First-principles data

Crystal; Space group; Theory; Remark; Bulk modulus [GPa]; observed
SrPbO3; Pm-3m; AM05; -; 118; -
Al₅GaP₆; P31m; PET-MAD-S 1.6 (machine-learned potential); -; 81; -
O₄RuV; Cmmm; SevenNet-0 (machine-learned potential); doubtful: it relaxed to a cell whose proportions differ from the given one's by over 8%; 228; -
Cd2Zn2S3Se; R3m; SevenNet-0+D3(BJ) (machine-learned potential); -; 63; -
AlCu₂Pt; P2/m; EAM (force field); doubtful: it relaxed to a cell whose proportions differ from the given one's by over 8%; 126; -
NaNbO₃ (sodium niobate); Pm3̄m; MACE-MPA-0 (machine-learned potential); -; 175; NaNbO3 (Pbcm): bulk modulus 157.5 GPa (298 K)
AlAs₃BiGa₃; Amm2; PET-OMAD-S+D3(BJ) (machine-learned potential); -; 61; -
B2 AlPt; -; DFT-PBEsol; -; 203; -
Al3PAs2; Imm2; DFT (LDA); -; 79; -
TiTaRuAl; Pmmm; PET-OMat-S (machine-learned potential); -; 169; -
AgCoLaSi₂; I4̄m2; PET-OMat-S (machine-learned potential); -; 103; -
cubic lead zirconate; -; DFT-PBEsol; -; 170; PbZrO3 (Pbam): bulk modulus 102 GPa